Calculated properties

Task: estimate the DFT-PBE result for Au3Al2GaTe6 in Cm (remark: doubtful: it includes the strain energy of another functional's geometry).
Answer: E<sub>f</sub> -0.21 eV per atom

Task: estimate the DFT (LDA) result for AlIn<sub>3</sub>N<sub>4</sub> in Cm, No. 8.
Answer: E<sub>f</sub> -0.54 eV per atom

Task: estimate the DFT (LDA) result for Sb4Se3Te3 in C2/m.
Answer: E<sub>f</sub> -0.15 eV per atom

Task: estimate the DFT-PBEsol result for O<sub>4</sub>Pd<sub>2</sub>Si in Fd-3m, No. 227.
Answer: E<sub>f</sub> -1.04 eV per atom

Q: What does vdW-DF-cx give for RuNiAl4 in R-3m (remark: doubtful: it includes the strain energy of another functional's geometry)?
A: The E<sub>f</sub> is -0.35 eV per atom.

Q: What does DFT (LDA) give for Ge<sub>2</sub>HfTi in Pmma, No. 51?
A: The E<sub>f</sub> is -0.53 eV per atom.

Q: What does PET-OMat-S (machine-learned potential) give for Au<sub>3</sub>Pd<sub>3</sub>Sn<sub>2</sub> in Amm2, No. 38?
A: The E<sub>f</sub> is -0.27 eV per atom.

Q: What does DFT-PBEsol give for Ga2Al2N3As in P3m1 (remark: doubtful: it includes the strain energy of another functional's geometry)?
A: The E<sub>f</sub> is -0.65 eV per atom.

Task: estimate the PBE+D3(BJ) result for Au<sub>2</sub>In<sub>3</sub>Sb in R3m, No. 160 (remark: doubtful: it includes the strain energy of another functional's geometry).
Answer: E<sub>f</sub> -0.13 eV per atom

Task: estimate the PET-MAD-S 1.6 (machine-learned potential) result for a two-dimensional structure of SeTeW.
Answer: E<sub>f</sub> -0.31 eV per atom

Task: estimate the optB86b-vdW result for Pt<sub>2</sub>SSe<sub>3</sub> in P-1, No. 2 (remark: doubtful: it includes the strain energy of another functional's geometry).
Answer: E<sub>f</sub> -0.39 eV per atom

Q: What does MACE-MPA-0 (machine-learned potential) give for L10 PdZn in P4/mmm?
A: The E<sub>f</sub> is -0.57 eV per atom.

Task: estimate the DFT-PBE result for Nb5C2N3 in R-3m.
Answer: E<sub>f</sub> -0.87 eV per atom

Task: estimate the revPBE+D3(BJ) result for Br<sub>3</sub>Cs<sub>4</sub>Sb<sub>3</sub> in Cm, No. 8 (remark: doubtful: it includes the strain energy of another functional's geometry).
Answer: E<sub>f</sub> -1.01 eV per atom

Task: estimate the WC result for BaGeK<sub>2</sub>O<sub>4</sub> in I-4, No. 82.
Answer: E<sub>f</sub> -1.99 eV per atom

Q: What does PET-MAD-S 1.6 (machine-learned potential) give for Ag<sub>3</sub>Cu<sub>3</sub>Sn<sub>2</sub> in Pm, No. 6?
A: The E<sub>f</sub> is 0.09 eV per atom.

Task: estimate the revTPSS result for N<sub>3</sub>Nb<sub>2</sub>Ti in P2/m, No. 10 (remark: doubtful: it includes the strain energy of another functional's geometry).
Answer: E<sub>f</sub> -1.33 eV per atom

Task: estimate the DFT (LDA) result for Mn<sub>2</sub>SSe in P4mm, No. 99 (remark: doubtful: it includes the strain energy of another functional's geometry).
Answer: E<sub>f</sub> -0.44 eV per atom

Task: estimate the rSCAN result for BaO<sub>6</sub>PbZr<sub>2</sub> in Pmm2, No. 25 (remark: doubtful: it includes the strain energy of another functional's geometry).
Answer: E<sub>f</sub> -3.20 eV per atom

Task: estimate the DFT-PBE result for Ge<sub>4</sub>MnSe<sub>2</sub>Te<sub>3</sub> in I4mm, No. 107.
Answer: E<sub>f</sub> -0.11 eV per atom

Q: What does PET-OMat-S (machine-learned potential) give for Au<sub>5</sub>Ni<sub>3</sub>Sn<sub>8</sub> in P-3m1, No. 164?
A: The E<sub>f</sub> is -0.22 eV per atom.

Q: What does DFT-r2SCAN give for GeW in Pmma, No. 51 (remark: doubtful: it includes the strain energy of another functional's geometry)?
A: The E<sub>f</sub> is 0.49 eV per atom.

Q: What does DFT-PBE give for AgAu<sub>3</sub>Pd in P3m1, No. 156?
A: The E<sub>f</sub> is 0.11 eV per atom.

Task: estimate the DFT-PBE result for HfN<sub>7</sub>Nb<sub>6</sub> in R-3m, No. 166 (remark: doubtful: it includes the strain energy of another functional's geometry).
Answer: E<sub>f</sub> -1.29 eV per atom

Task: estimate the MACE-MPA-0+D3(BJ) (machine-learned potential) result for Al<sub>2</sub>O<sub>6</sub>TiY in Imm2, No. 44.
Answer: E<sub>f</sub> -3.25 eV per atom

Q: What does optB86b-vdW give for PdV<sub>3</sub>Zn<sub>8</sub> in P4/mmm, No. 123 (remark: not the ground state; doubtful: it includes the strain energy of another functional's geometry)?
A: The E<sub>f</sub> is -0.06 eV per atom.

Task: estimate the DFT-r2SCAN result for In8SeSTe6 in Cmm2, No. 35 (remark: doubtful: it includes the strain energy of another functional's geometry).
Answer: E<sub>f</sub> -0.41 eV per atom

Task: estimate the DFT-PBE result for HfO<sub>6</sub>SiZn<sub>2</sub> in R3, No. 146 (remark: doubtful: it includes the strain energy of another functional's geometry).
Answer: E<sub>f</sub> -2.31 eV per atom

Q: What does DFT-r2SCAN give for AgCl<sub>2</sub>Li in P4/mmm, No. 123 (remark: doubtful: it includes the strain energy of another functional's geometry)?
A: The E<sub>f</sub> is -1.13 eV per atom.

Q: What does PBE+U give for FO<sub>5</sub>V<sub>3</sub> in Pc, No. 7?
A: The E<sub>f</sub> is -2.61 eV per atom.

Q: What does PBEsol+D3(BJ) give for Au2ClI in Amm2 (remark: doubtful: it includes the strain energy of another functional's geometry)?
A: The E<sub>f</sub> is -0.11 eV per atom.

Q: What does DFT (LDA) give for Nb<sub>2</sub>SSe<sub>3</sub> in P3m1, No. 156?
A: The E<sub>f</sub> is -1.00 eV per atom.